Computed values

When monolayer CdBr2 stacked on monolayer BiBrTe is calculated with r2SCAN+rVV10 with HSE06 band edges (remark: this method failed a lab check: barrier for holes), the valence band offset (BiBrTe relative to CdBr2) is 1.99 eV.
When CdI2 on Mo0.75W0.25Te2 is calculated with r2SCAN+rVV10 with HSE06 band edges (remark: this method failed a lab check: barrier for holes), the valence band offset (Mo0.75W0.25Te2 relative to CdI2) is 1.68 eV.
We ran r2SCAN+rVV10 with HSE06 band edges on monolayer PtSSe stacked on monolayer HfSe2 (remark: this method failed a lab check: barrier for holes) and found that its valence band offset (HfSe2 relative to PtSSe) is 0.151 eV.
When monolayer CH stacked on monolayer BiITe is calculated with r2SCAN+rVV10 with HSE06 band edges (remark: this method failed a lab check: barrier for holes), the valence band offset (BiITe relative to CH) is -0.379 eV.
When LaOI on MoS2 is calculated with r2SCAN+rVV10 with HSE06 band edges (remark: this method failed a lab check: barrier for holes), the valence band offset (MoS2 relative to LaOI) is 0.754 eV.
When SnSb2Te4 on HfS2 is calculated with r2SCAN+rVV10 with HSE06 band edges (remark: unreliable, as it has next to no gap; this method failed a lab check: barrier for holes), the valence band offset (HfS2 relative to SnSb2Te4) is -1.69 eV.
When monolayer CdBr2 stacked on monolayer ZrS3 is calculated with r2SCAN+rVV10 with HSE06 band edges (remark: this method failed a lab check: barrier for holes), the valence band offset (ZrS3 relative to CdBr2) is 1.29 eV.
When monolayer CH stacked on monolayer SnSe2 is calculated with r2SCAN+rVV10 with HSE06 band edges (remark: unreliable, as it has next to no gap; this method failed a lab check: barrier for holes), the valence band offset (SnSe2 relative to CH) is -0.624 eV.